Simulation summary

We ran PBEsol on HSE06 geometries on a substitutional Tc impurity at the Ti site (Tc_{Ti}) in rutile titanium dioxide (charge -1, spin 1, about D2h symmetry, nucleus: Ti with 6 O at 1.86 to 2.05 Å, 2.84 Å from the atom with the most spin, mean of 2 alike) (remark: hardly checked against measurements for such a metal; much of the isotropic part may be the PAW potential's error; the orbital term is left out, and may be large) and found that its isotropic hyperfine parameter a for ⁴⁷Ti is -0.79 MHz.